{"formula": "bilayer of GaSe-type GaInS2 (S-In-Ga-S from the bottom) on PtSe2 midway between AbC AbbA and AbC BccB stacking", "case": "stacking written from the bottom layer up, anion sites capitalized, lattice mismatch fully accommodated by strain", "xc": "optB86b-vdW", "remark": "not checked against measurements", "electrostatic potential jump from the vacuum below to the vacuum above [mV]": 371.3}